HSE06+rVV10 on r²SCAN+rVV10 geometries gives one Fe atom on free-standing nanoporous graphene with a F-terminated one-ring pore (6 C atoms removed, 6 rim atoms each bonded to one F) (remark: the same calculation in r2SCAN+rVV10 missed its lab check; a lower state that displaces an atom of the sheet isn't counted) a binding energy (at its deepest site, against the free atom, positive if bound) of 0.45 eV and an energy relative to an adatom on the pristine sheet (at its deepest site) of -0.31 eV.
r²SCAN+rVV10 on rev-vdW-DF2 geometries predicts that one Li atom on free-standing pristine monolayer 1H-TaS2 (remark: this method missed its lab check; noisy, as this method makes the sheet falsely magnetic) has a binding energy (at its deepest site, against the free atom, positive if bound) of 3.52 eV and an energy relative to the free atom (at the transition state for passing through) of 1.21 eV.
HSE06+rVV10 on r²SCAN+rVV10 geometries gives one Bi atom on free-standing monolayer 1H-MoS<sub>2</sub> with O substituting both S atoms of one column (remark: the same calculation in r2SCAN+rVV10 missed its lab check) a binding energy (at its deepest site, against the free atom, positive if bound) of 0.44 eV, an energy relative to the free atom (at the transition state for passing through) of 5.89 eV, an energy relative to an adatom on the pristine sheet (at its deepest site) of -0.07 eV and an energy relative to an adatom on the pristine sheet (at the transition state for passing through) of 6.26 eV.
HSE06+rVV10 on r²SCAN+rVV10 geometries gives one Mn atom on free-standing graphene with a divacancy whose 4 rim atoms are replaced by N (remark: the same calculation in r2SCAN+rVV10 missed its lab check) a binding energy (at its deepest site, against the free atom, positive if bound) of 5.95 eV and an energy relative to an adatom on the pristine sheet (at its deepest site) of -5.92 eV.
HSE06+rVV10 on r²SCAN+rVV10 geometries predicts that one Ca atom on free-standing monolayer 1H-MoS2 with a 21.8° tilt boundary of pentagons and heptagons, with S-S bonds (remark: the same calculation in r2SCAN+rVV10 missed its lab check) has a binding energy (at its deepest site, against the free atom, positive if bound) of 4.20 eV, an energy relative to the free atom (at the transition state for passing through) of -1.50 eV, an energy relative to an adatom on the pristine sheet (at its deepest site) of -2.65 eV and an energy relative to an adatom on the pristine sheet (at the transition state for passing through) of 0.05 eV.
RPBE on rescaled r²SCAN geometries predicts that the Ti-P pair (Ti on Cu's site and P on Cu's site) in Cu (Fm-3m) (108-site supercell, 3.57 Å apart, on lattice sites 3.57 Å apart, sharing 4 host neighbours) (remark: the same calculation in r2SCAN missed its lab check on indium's pairs in Cu and Ag) has a binding energy (positive if they attract) of -0.050 eV.
HSE06+rVV10 on r²SCAN+rVV10 geometries gives one Ir atom on free-standing monolayer 1H-WSe2 with one W vacancy (remark: the same calculation in r2SCAN+rVV10 missed its lab check) a binding energy (at its deepest site, against the free atom, positive if bound) of 10.34 eV, an energy relative to the free atom (at the transition state for passing through) of -5.23 eV, an energy relative to an adatom on the pristine sheet (at its deepest site) of -7.84 eV and an energy relative to an adatom on the pristine sheet (at the transition state for passing through) of -2.73 eV.
HSE06+rVV10 on r²SCAN+rVV10 geometries gives one indium atom on an unsupported InSe monolayer with one selenium vacancy on the upper side (remark: the same calculation in r2SCAN+rVV10 missed its lab check) a binding energy (at its deepest site, against the free atom, positive if bound) of 2.00 eV, an energy relative to the free atom (at the transition state for passing through) of -0.48 eV, an energy relative to an adatom on the pristine sheet (at its deepest site) of -0.87 eV and an energy relative to an adatom on the pristine sheet (at the transition state for passing through) of 0.65 eV.
rev-vdW-DF2 on r²SCAN+rVV10 geometries gives one W atom on a perfect, vacancy-free 1H-MoS<sub>2</sub> ML sheet (freestanding) (remark: the same calculation in r2SCAN+rVV10 missed its lab check; a lower state that displaces an atom of the sheet isn't counted) a binding energy (at its deepest site, against the free atom, positive if bound) of 3.98 eV.
r2SCAN meta-GGA predicts that a pair of substitutional titanium atoms on the Al sublattice of NiAl (nickel monoaluminide) (#221) (structure type: CsCl, supercell size: 108 sites) (remark: not checked against measurements; may not be converged with the k-mesh) has a binding energy (of the most stable configuration found, positive if they attract) of 0.043 eV.
r²SCAN+rVV10 predicts that one Au atom on a suspended graphene membrane with a four-atom pore made by removing one C and the three atoms bonded to it (remark: this method missed its lab check) has a binding energy (at its deepest site, against the free atom, positive if bound) of 2.03 eV, an energy relative to bulk Au (at its deepest site) of 1.78 eV and an energy relative to an adatom on the pristine sheet (at its deepest site) of -1.53 eV.
RPBE on r²SCAN+rVV10 geometries gives Pd single atom on pristine 1T-phase HfS<sub>2</sub> monolayer, free-standing (remark: the same calculation in r2SCAN+rVV10 missed its lab check) a binding energy (at its deepest site, against the free atom, positive if bound) of 2.50 eV.